Calculations on Ce2SBr2 in No. 166 with r²SCAN+rVV10 yield a calculated E_g of 0.00 eV.

With DFT-HSE06, we obtain for Co5MnSe8 in F-43m a calculated E_g of 1.08 eV.